HSE06 on r2SCAN geometries predicts that an O atom (bonded to 3 In and 1 Zn; 2.93 Å from the defect) at an O vacancy holding one H (charge +1; as H on metal; the missing O was bonded to 2 In and 1 Ga; nearest metals Ga at 1.8 Å, In at 2.3 Å, In at 2.7 Å, Zn at 3.2 Å and In at 3.5 Å) in low-density a-InGaZnO4 (ρ = 4.75 g/cm³) (remark: such values missed their lab check; a learned potential made the glass) has a C_Q (e²qQ/h) of ¹⁷O of 2.36 MHz.